HSE06 predicts that interstitial O near the monoclinic HfO2(001)/amorphous SiO2 interface (6.3 Å into the monoclinic HfO2 from interface 1, bonded to 3 Hf + 1 O at charge +2, bonded to 3 Hf at charge -2) (remark: one site in one model; a metastable level; the defect moves or rebonds away from this site; its depth differs with its charge; this method missed its lab check) has a CTL (-1/-2) relative to the m-HfO2 VBM of 1.96 eV, a (-1/-2) CTL below the CBM of m-HfO2 of 3.72 eV, a -1/-2 trap level above the valence band edge of amorphous SiO2 of 2.53 eV and a trap level (-1/-2) below EC of a-SiO2 of 4.95 eV.